Computed values

amorphous InGaZnO4, O atom (bonded to 1 In, 2 Ga and 1 Zn; 3.15 Å from the defect) at interstitial H (charge -1; as a hydroxyl; nearest metals Zn at 2.3 Å, Ga at 2.5 Å, Zn at 2.8 Å, Ga at 2.9 Å and Ga at 3.2 Å) by r²SCAN (remark: not checked against measurements; a learned potential made the glass; it may ionize in a larger cell; metals trap two of the electrons, and in HSE06 such forms are almost never as stable as charge +1; includes a lasting rearrangement of the glass; without the cell's charged background, about 0.2 eV higher per unit of positive charge; with the core hole its sign may differ) -> initial-state O 1s binding-energy shift (relative to its element's mean in the defect-free film) 0.09 eV, initial-state O 1s binding-energy shift (relative to the same atom without the defect) -0.14 eV